Calculated properties

| Compound | Space group | Case | Functional | Remark | Result | experiment |
|---|---|---|---|---|---|---|
| ZnO | I4cm | - | SevenNet-l3i5 (machine-learned potential) | - | formation energy -1.37 eV/atom | ZnO (wurtzite, P63mc): formation enthalpy -350 kJ/mol (300 K) |
| LiSrAs | Pnma, orthorhombic | (010) slab, 4.5 Å film | BEEF-vdW | doubtful: it includes the strain energy of another functional's geometry | surface formation energy 0.75 J m-2 | - |
| Zr₂PS₂ | R3̄m, rhombohedral | free-standing 2D crystal, 2 layers | HSE06+D3(BJ) | - | E_vac − EF 5.54 eV | - |
| VCu₃O₆ | Cmc2₁, orthorhombic | - | PET-OMat-S (machine-learned potential) | - | polycrystalline shear modulus in the Voigt-Reuss-Hill approximation 27.13 GPa; Young's modulus E in the Hill approximation 66.99 GPa; Poisson's ratio (Voigt–Reuss–Hill average) 0.235; longitudinal acoustic velocity (polycrystalline average) 4.304 km s⁻¹; polycrystalline shear wave velocity 2.534 km s⁻¹; elastic Debye temperature θD 353.2 K | - |
| Na₂LiCa₆N₃Te₃ | C2/m, monoclinic | - | PET-OMAD-S+D3(BJ) (machine-learned potential) | - | polycrystalline shear wave velocity 3.516 km s⁻¹; elastic Debye temperature θD 425.1 K | - |
| Mn₂PtNi₅ | Pbam, orthorhombic | point defect Ga_Pt, 1 in 4 | PBEsol | - | DOS near EF (about ±0.4 eV) 0.988 states/eV per atom; spin polarisation of the electronic states near the Fermi level 20.28 %; maximum local spin moment 3.179 μB | - |
| Co₄PdAl₅ | P4/mmm, tetragonal | (110) slab, 4.0 Å film | BEEF-vdW | doubtful | DOS near EF (about ±0.2 eV) 1.151 states/eV per atom | - |
| ordered Zr₀.₅Ti₀.₅Se₂ | P2/m, monoclinic | - | LDA | - | DOS near EF (about ±0.4 eV) 0.288 states/eV per atom | - |
| V₅Au | Cmmm, orthorhombic | - | HISS | - | DOS near EF (about ±0.2 eV) 0.549 states/eV per atom | - |
| In₅N₂PAs₂ | Cm, monoclinic | point defect V_As[0] (site 1 of 2), 30-atom cell | PBEsol | - | mean outward relaxation of the nearest neighbours around the defect -0.278 Å; maximum host-atom displacement Δr_max 0.440 Å | - |
| Nb₄SnC₂P | P6̄m2, hexagonal | (112̄0) slab, 8.1 Å film | r2SCAN | - | E_vac − EF 4.01 eV | - |
| ordered Sn₀.₅Ge₀.₅ | P6₃mc, hexagonal | (101̄0) slab, 3.7 Å film, hydrogen-capped | r2SCAN | - | E_vac − E_CBM 3.57 eV | - |
| SrLaAgTe₃ | P2₁/m, monoclinic | - | PET-OMat-S+D3(BJ) (machine-learned potential) | - | formation energy -1.26 eV/atom | - |
| Y₂C₃N₆ | R3̄c, rhombohedral | - | MACE-MPA-0 (machine-learned potential) | - | formation energy -0.90 eV/atom | - |
| SnTaNbO6 | Cm | (010) surface, 7.7 Å film | HSE06 | - | surface formation energy 0.46 J m-2 | - |
| CaPdAl2Ge | Fmm2 | - | LAK | - | atomic volume 19.4 Å3/atom | - |
| ZrPtPd2 | Cmcm | - | PET-MAD-S 1.6 (machine-learned potential) | - | formation energy -0.96 eV/atom | - |
| Cd3Zn3S4Se2 | C2 | (100) surface, 12.1 Å film | rev-vdW-DF2 | - | VBM depth below vacuum 6.03 eV | - |
| bcc Au | - | (311) slab, 12.2 Å film | LDA (VWN) | doubtful: it includes the strain energy of another functional's geometry | surface formation energy 1.08 J m-2 | Au (Fm-3m): mean surface energy 1.4 J/m² (solid-vapor) |
| Cu₂ZnSiSSe₃ | Cm, monoclinic | (010) slab, 11.5 Å film | HSE06 | - | VBM depth below vacuum 6.05 eV | - |
| Na₄GaI₅ | C2/m, monoclinic | (100) slab, 6.6 Å film | LDA | - | surface formation energy 0.42 J m-2 | - |
| SrBiO₃ | R3, rhombohedral | - | DD-RSH-CAM | - | computed electronic band gap 3.50 eV | - |
| Ba₅Ag₂Sn | Fmmm, orthorhombic | - | LDA | - | DOS near EF (about ±0.4 eV) 0.863 states/eV per atom | - |
| Cd₃Hg₃S₅Te | P3m1, trigonal | point defect Ga_Hg (site 3 of 3), 1 in 9 | r2SCAN+D3(BJ)-ATM | doubtful | net spin magnetization integrated over the cell 0.333 μB; maximum local spin moment 0.028 μB | - |
| PtGeS₂Se | C2/m, monoclinic | - | MS-PBEl | doubtful: it includes the strain energy of another functional's geometry | formation energy -0.29 eV/atom | - |
| AuAg | P6̄m2, hexagonal | (112̄0) slab, 4.3 Å film | PET-MAD-S 1.6 (machine-learned potential) | - | surface formation energy 1.06 J m-2 | - |
| ordered CuCNSe₀.₅S₀.₅ | Pm, monoclinic | - | HSE06 | - | atomic volume 19.2 Å3/atom | - |
| Y3GeTe2 | P-3m1 | neutral B interstitial, 24-atom cell, from the pure elements | vdW-DF3-opt2 | doubtful: it includes the strain energy of another functional's geometry | E_form 2.59 eV | - |
| CaMnFeGe₂ | I4̄m2, tetragonal | - | r2SCAN+SOC | - | DOS near EF (about ±0.2 eV) 0.430 states/eV per atom; maximum local spin moment 2.850 μB; maximum magnitude of the site-projected orbital moment 0.049 μB | - |
| TiRhZn | P3̄m1, trigonal | - | HSE06 | - | DOS near EF (about ±0.4 eV) 0.390 states/eV per atom | - |
| La₃Bi₂Te | P3̄m1, trigonal | - | HSE06 | doubtful: it includes the strain energy of another functional's geometry | formation energy -1.50 eV/atom | - |
| SnPt2O6 | C2/m | - | r2SCAN+D3(BJ) | - | atomic volume 12.1 Å3/atom | - |